Calculated properties

Q: What does PBEsol give for the band of the S-H stretch of weakly hydrogen-bonded SH bonded to Ge (one mode per cell) at the reacting site before the step S-H* + HfCl4 → S-HfCl3* + HCl on Ge(100)-(2×1) with coadsorbed SH and H (one pair per dimer, all SH along one edge of the dimer row) (cell covering 1.3 square nanometres) (remark: not checked against measurements; rough, from few k-points)?
A: The per-cell infrared absorption intensity summed over x and y in the surface plane is 480 km/mol.

Task: estimate the ωB97X-D3(BJ) result for the addition reaction W((CH3)3CN)2(N(CH3)2)2 + H2O → W((CH3)3CNH)((CH3)3CN)(N(CH3)2)2(OH) in the gas phase.
Answer: r(H···O) in the product (cleaved bond) 3.65 Å, Mayer bond order (MBO) of the cleaved H–O bond in the product 0.00, length of the newly formed W–O bond in the product 2.00 Å, BO_Mayer(W–O) of the new bond in the product 0.77, length of the newly formed H–N bond in the product 1.01 Å and BO_Mayer(H–N) of the new bond in the product 0.93

Task: estimate the HSE06 on r2SCAN geometries result for F-43m AlAs with [Sn_Al] = 1.4×10²¹ cm⁻³ (6.25% of Al sites) (neutral dopants on a regular lattice, r2SCAN cell of the dopant-free crystal, SOC off) (remark: not checked against measurements).
Answer: VBM shift upon doping, with host-core alignment -0.059 eV, Bloch spectral weight of the VB edge 98 %, Sn-projected weight of the valence-band edge 2.1 %, conduction-band shift ΔEc relative to the undoped crystal, aligned at the host cores -0.109 eV, spectral weight retained by the conduction band edge 99 % and Sn share of the CB edge 8.1 %

Q: What does LAK ΔSCF on r2SCAN geometries give for an O atom (neighbours Ga at 1.82 Å (which has 4 O), Zn at 1.97 Å (4 O), Zn at 2.04 Å (4 O), Zn at 2.07 Å (4 O)) in a-GaZnO (Ga:Zn = 1:5) (pristine, quenched model 5) (remark: not checked against measurements; a learned potential made the glass)?
A: The core-electron binding energy shift ΔCEBE of O 1s from the O mean in the defect-free film is 0.43 eV.

Task: estimate the r2SCAN with semicore states result for an O atom (bonded to 2 Ga at 1.79 to 1.87 Å) in amorphous 1:2:1 indium-gallium-zinc oxide (pristine, quenched model 5) (remark: such values missed their lab check; a learned potential made the glass).
Answer: C_Q(¹⁷O) -5.42 MHz

Q: What does r2SCAN+rVV10 give for the band of the Si-O stretch of O bonded to Hf and Si (mixed with the Hf-O stretch of O bonded to Hf and Si; one mode per cell) at the reacting site before the step O-HfCl2(OH)* + H2O → O-HfCl(OH)2* + HCl (earlier: HfCl4 binds at O-H and loses Cl as HCl, then H2O replaces the grafted group's Cl with OH, releasing HCl) on hydroxylated (101) face of α-cristobalite SiO2 with 4.9 OH nm⁻² present as single silanols (cell covering 1.6 square nanometres)?
A: The bond length averaged over the stretching bonds is 1.622 Å, the longitudinal interatomic force constant (Cartesian IFC) of the bond is 23.7 eV/Å² and the proportion of the band due to the named motion is 44 %.

Q: What does ωB97M-V/SMD//B3LYP-D4 give for the oxidation of the Ge–Si bond in SiGe (modeled by the cluster Ge(SiH3)3-SiH3) by H2O2 combined with HF in aqueous solution (3 additional explicit water molecules, 1 M preassociated etchant, stepwise oxidation) (remark: this method missed its lab check)?
A: The free energy of the pre-reaction complex with respect to the isolated reactants at 25 °C is 27.4 kJ/mol, the relative Gibbs energy of the intermediate (bond unbroken, 25 °C, separated reactants = 0) is 106.9 kJ/mol, the Gibbs energy of the second transition state relative to the separated reactants (Ge-O forms, Ge-Si breaks, O-O breaks and 2 H transfers, 25 °C) is 118.5 kJ/mol and the G(product complex) − G(separated reactants) at 25 °C is -386.7 kJ/mol.

Task: estimate the DD-RSH-CAM result for B on the Zn site in MgZnO2 (Pmc21, No. 26) (ordered phase of the alloy).
Answer: r_min(B–O), charge state q = +1 1.53 Å and B off-site displacement, q = +1 0.03 Å

Q: What does r2SCAN molecular dynamics give for the recoil ejection of TiH from the surface of clean TiN(100) surface after addition of 11.2 H/nm² (8.857 eV recoil of TiH as a whole along the outward surface normal, with 4 Ti-N and 1 Ti-H bonds to the surface and Ti 2.67 Å below the highest atom, 0.71 nm² cell, 0 K, single trajectory)?
A: The ΔE_pot(t = 107.63 fs) is 7.29 eV, the ΔE_pot(t = 139.13 fs) is 7.47 eV, the ΔE_pot(t = 176.63 fs) is 7.34 eV and the ΔE_pot(t = 218.63 fs) is 7.70 eV.

Task: estimate the PBEsol on r2SCAN geometries result for vacancy-mediated Bi diffusion in TaSi2 (P6222, No. 180) (Si-site species + V_Si pair, chemical-potential range cut off by elemental precipitation or spontaneous vacancies, stability against other compounds not imposed) (remark: the same calculation in r2SCAN missed its lab check; diffusion in real samples may be far faster).
Answer: activation energy of diffusion with equilibrium vacancies, Ta-rich 1.97 eV and activation energy of diffusion with equilibrium vacancies, Si-rich 2.84 eV

Task: estimate the r2SCAN result for the Ta–H complex (Ta_{Hf}–H_{i}) in o-HfO2 (Pca21, No. 29) (charge 0, C1 symmetry, local vibrational mode: the 3rd highest of 3).
Answer: harmonic vibrational wavenumber 1216 1/cm and harmonic wavenumber with deuterium substituted for the hydrogen atom of the defect 893 1/cm

Task: estimate the HSE06 result for Cd on the Ga site in beta-Ga2O3 (C2/m, No. 12) (charge +1, spin 1, on the Ga site with 6 O at a mean 2.00 Å, about Cs symmetry, nucleus: O with 2 Ga at 1.88 to 2.01 Å and 1 Cd at 2.17 Å, with the most spin, mean of 2 alike).
Answer: ¹⁷O isotropic hyperfine coupling constant -16.2 MHz, anisotropic ¹⁷O hyperfine coupling constant b (A∥ = a + 2b) -40.1 MHz, ¹⁷O nuclear quadrupole coupling e²Qq/h -9.15 MHz, asymmetry parameter of the electric-field-gradient (EFG) tensor 0.81, Voronoi spin population of the atom 0.502 electrons and s-projected spin magnetization within the atom's PAW sphere 0.008 electrons

Q: What does PBEsol on r2SCAN+rVV10 geometries give for a freestanding ZrO2 membrane with (100) faces and 6 cation layers, derived from the polar oIII polymorph (Pca2_1) (polar axis ∥ c, uncapped, 1×2 cell, Zr-site Be doping in the first subsurface cation plane, 1 Be and 1 O vacancy per 51 Å²) (remark: the same calculation in r2SCAN+rVV10 missed its lab check; the doped film is only metastable with the dopants in the middle; includes a rearrangement of a face with the dopants in the middle)?
A: The Be segregation energy relative to the film centre, negative when favourable is -0.865 eV per Be.

Task: estimate the RPBE//r2SCAN+rVV10 result for the reaction O-H* + O-Zr(NMe2)3* → (O)2Zr(NMe2)2* + HNMe2 (later ligand exchange; following O-H* + Zr(NMe2)4 → O-Zr(NMe2)3* + HNMe2; the grafted Zr is bonded to one O and two OH of the surface) on hydroxylated hexagonal La2O3(0001) surface with 10.0 OH/nm² (cell cross-section 1.20 nm² parallel to the surface) (remark: not checked against measurements).
Answer: reaction energy to the separated products -0.95 eV, energy change of reaction up to the adsorbed products -0.64 eV and desorption energy of the volatile product -0.30 eV

Q: What does ωB97X-D3(BJ) give for the gas-phase ligand exchange WH2Cp2 + BCl3 → WHCp2Cl + BHCl2?
A: The ΔS‡ (298 K, 1 bar, singlet path, vs. separated reactants) is -175.9 J/(mol K) and the vibrational zero-point component of Δ‡H on the singlet PES referenced to the separated reactants is 7.9 kJ/mol.

Task: estimate the r2SCAN on HSE06 geometries result for the Au–Sb complex (Au_{Si}–Sb_{Si}) in diamond cubic Si (charge -1, spin 1/2, about Cs symmetry, nucleus: Si with 4 Si at 2.34 to 2.36 Å, 5.82 Å from the atom with the most spin, mean of 2 alike).
Answer: Voronoi spin population of the atom 0.015 electrons

Task: estimate the DD-r2SCAN result for Sb on the Si site in sinoite (Si2N2O) (total spin moment of 1 μB in the -2 charge state and 0 μB in the -3 charge state, with a metastable structure in the -3 charge state) (remark: one charge is never the lowest (negative U); the same atoms are lower as another defect; such barriers missed their lab check, and real ones can be far lower).
Answer: classical barrier for electron capture at charge state -2 (configuration-coordinate diagram) 0.00 eV and activation barrier for capture of an electron at charge -2, Marcus model 0.00 eV

Q: What does optB88-vdW on rev-vdW-DF2 geometries give for an ordered monolayer of the silanetriol C11H26O4Si (O-H* + R-Si(OH)3 → O-Si(OH)2R* + H2O, R = 11-hydroxyundecyl) on 4H-SiC(0001), with one OH on each top Si atom (3.49 molecules per nm², 2 per cell) (remark: not checked against measurements; on the hexagonally stacked one of this polytype's two terraces; the silanes aren't cross-linked)?
A: The SAM formation energy per molecule vs the unfunctionalized surface and gas-phase precursor (negative if exothermic) is -1.79 eV.

Q: What does r2SCAN ΔSCF on r2SCAN+rVV10 geometries give for a surface W atom (bonded to H and 10 W, and to C of the adsorbate; level with the adsorbate-free surface's top heavy atom; one of 2 alike) beside the adsorbed product of the step Et* → CH2=CH2* + H* (earlier: Et is adsorbed alone) on bare W(110) slab (surface concentration Γ = 0.88 nm⁻²) (remark: its lab check passed, but had no case like this; the product may have lower forms)?
A: The W 4f7/2 BE (vs. EF, one-point calibration to experiment) is 31.21 eV, the W 4f7/2 CLS relative to the substrate component is -0.18 eV, the initial-state W 4f7/2 chemical shift referenced to the substrate signal is -0.02 eV and the relaxation contribution to the W 4f7/2 chemical shift with respect to the substrate peak is -0.16 eV.

Task: estimate the B3LYP-D4/C-PCM result for the first transition state in the aqueous oxidation of the Si-Si bond of Si(OH)3-SiH2CH3 (a cluster model of carbon-doped silicon) by peracetic acid (3 further explicit waters, etchant at 1 mol/L, multistep oxidation; at this point: Si-O forms and H transfer).
Answer: distance between the central Si and the leaving Si 2.345 Å, magnitude of the unstable-mode frequency 442 1/cm, forming Si–O bond distance 2.153 Å and angle of the bond being formed to the leaving-group bond 86 deg

Q: What does PBE0-D3(BJ)//ωB97X-D3(BJ) give for the gas-phase dissociation NbF5(SMe2) → NbF5 + Me2S (remark: not checked against measurements)?
A: The bond dissociation energy (BDE) at 0 K is 0.88 eV.

Q: What does harmonic transition-state theory on RPBE//rev-vdW-DF2 give for MoBr4(a) → MoBr3(a) + Br(a) on the Si-terminated (110) face of Mo5Si3 (remark: it probably has a faster way to split; no saddle was found on the path)?
A: The log₁₀ of the forward rate constant kf (s⁻¹) at 200 °C is 5.6, the log₁₀ of the forward rate constant kf (s⁻¹) at 300 °C is 6.9, the log₁₀ of the forward rate constant kf (s⁻¹) at 400 °C is 7.9, the lg(k_rev/s⁻¹) at 300 °C, site-normalised, unit coverages is -9.8 and the base-10 logarithm of the reactive sticking coefficient at 300 °C is -0.1.

Q: What does rev-vdW-DF2 give for the band of the skeletal bend at C bonded to three C (mixed with the skeletal bend at CH bonded to two C and Ir; skeletal bend at CH bonded to two C and Pt; one mode per cell) at the reacting site after the step Pt(MeCp)Me3 → Pt(MeCp)Me2* + Me* on bare iridium (111) substrate (cell covering 1.0 square nanometres) (remark: such values missed their lab check in r2SCAN+rVV10; other bonds also changed, which the equation doesn't show; the product may have lower forms)?
A: The ω_harm is 358 1/cm.

Q: What does r2SCAN on r2SCAN+rVV10 geometries give for a C atom (in C6H17HfN2O; bonded to 3 H and N; one of 2 alike) of the adsorbed product of the step O-Hf(NEtMe)3* + H2O → O-Hf(NEtMe)2(OH)* + HNEtMe (earlier: Hf(NEtMe)4 binds at O-H and loses NEtMe as HNEtMe) on hydroxylated monoclinic ZrO2(001), with 7.5 bridging OH per nm² (coverage 0.93 per nm²) (remark: the product may have lower forms)?
A: The ground-state Bader charge of C is 0.36 e, the Bader charge of C with the core hole (hole charge included) is -0.77 e, the number of electrons gained by the adsorbate on core-hole formation from Bader analysis, which overestimates the charge transfer is 0.13 and the spread of the C 1s initial-state shifts across like atoms (highest minus lowest) is 0.24 eV.